r²SCAN+U gives tetragonal KMnF3 (I4/mcm, No. 140) (element: K) a theoretical Eg of the K-free host of 0.72 eV.